BeO (Pm-3n, No. 223), neutral Be vacancy, O-rich limit, 48-atom supercell; HSE06; formation energy: 3.4 eV
In2GeSTe2 (P3m1, No. 156), neutral In vacancy (next to 3 S and 3 Te), 24-atom host supercell; LDA; density of states within about 0.4 eV of the Fermi energy: 0.309 states/eV per atom
Y2ScGa9 (P4/mmm), neutral Ga vacancy (site 3 of 4), 48-atom cell; HSE06; density of states within about 0.4 eV of the Fermi energy: 0.320 states/eV per atom
ordered CuIn0.5Al0.5S2 (I-42m, No. 121), (100) surface plane, 8.1 Å slab; HSE06; ionization energy: 5.4 eV
TeS2 (C2), sheet, 1 layer; HSE06+BSE; exciton binding energy (lowest direct state): 1.234 eV; lowest bright exciton energy: 1.919 eV
chalcopyrite AlCuSe2; optB88-vdW; calculated max. energy gap near E_F: 1.309 eV; calculated HOMO-LUMO gap: 1.309 eV; vs measured: band gap 2.7 eV (chalcopyrite, 298 K)
Ti6TlSnC2 (Fm-3m); LDA; S-wave velocity of the polycrystalline material: 3.369 km s⁻¹; elastic Debye temperature θ_D: 459.8 K
BeNaP (P-6m2, No. 187), (11-20) surface plane, 14.6 Å slab; HSE06; electron affinity: 3.2 eV
BeHgZnS3 (Imm2), (100) surface, 5.6 Å film; PBEsol; surface energy: 0.5 J m⁻²
La2Pd3ZnSn4 (C222), Pt substituting for Pd (5-fold site), 1 in 9; HSE06; density of states within about 0.4 eV of the Fermi energy: 0.344 states/eV per atom
InHg2RbTe4 (I222, No. 23), neutral Te-on-Hg antisite, 32-atom cell, μ_i = μ_i(pure element); MACE-MPA-0 (machine-learned potential); formation energy: 0.7 eV
Na2PdH4 (I4/mmm), (101) surface, 12.3 Å film; LDA; ionization energy: 5.2 eV
Sc4Cu3Ag3 (Amm2); MACE-MPA-0 (machine-learned potential); Hill-averaged shear modulus G_H: 35.99 GPa; VRH-averaged elastic modulus E: 94.13 GPa; maximum zone-centre vibrational frequency of the computational cell: 205.8 1/cm; enthalpy of mixing ΔH_mix from the I4/mmm end members Sc2Ag3 and Sc2Cu3: 32.07 meV/atom; Voigt-Reuss-Hill Poisson ratio ν_VRH: 0.308; isotropic aggregate V_P: 4.492 km s⁻¹
RhV5Si2 (P-4m2, No. 115), neutral vanadium vacancy (site 1 of 2), 32-atom host supercell; TM; density of states within about 0.4 eV of the Fermi energy: 0.777 states/eV per atom
MnCu4Te4 (I-42m, No. 121), (001) surface plane, 11.8 Å slab; r2SCAN; density of states within about 0.2 eV of the Fermi energy: 0.447 states/eV per atom; spin polarization ratio near the Fermi energy: 25.39 %; highest spin moment of any atom: 3.921 μ_B
MgPt8 (I4/mmm), (110) surface, 17.6 Å film; rev-vdW-DF2 (remark: doubtful: it includes the strain energy of another functional's geometry); surface energy: 2.2 J m⁻²
BaZnBiSb (C2/m), neutral Sb vacancy, 32-atom cell; optB88-vdW; density of states within about 0.4 eV of the Fermi energy: 0.265 states/eV per atom
MnLi2Br4 (Cmmm, No. 65), Pt incorporated on the Li sublattice, 1-in-8 replacement; r2SCAN; substitution energy: 5.1 eV
ordered ZrS1.75Se0.25, P incorporated on the S sublattice (site 3 of 3) in a sheet, 1-in-21 replacement; r2SCAN (remark: doubtful); WF: 6.6 eV
SnCsFBr2 (P2_1/m, No. 11), (010) surface plane, 13.1 Å slab; r²SCAN+D3(BJ)+SOC (remark: doubtful: the cells may differ in a second way, such as a distortion that only some of them made, so their differences needn't come from the stated change); ionization energy: 5.6 eV
LiNbO2 (P63/mmc), Na substituting for Nb, 1 in 8; HISS; net spin magnetisation per cell: 2 μ_B; highest spin moment of any atom: 0.296 μ_B
Mg3Pt2Sn2 (P63/mmc), Ag substituting for Mg (11-fold site), 1 in 18; PET-MAD-S 1.6 (machine-learned potential); substitution energy: 0.5 eV
Pd3Ag2Hg2 (C2/c); BEEF-vdW; E_f: -0.1 eV per atom
BiGaO3 (P21/c), (001) surface, 11.3 Å film; r2SCAN; surface energy: 0.5 J m⁻²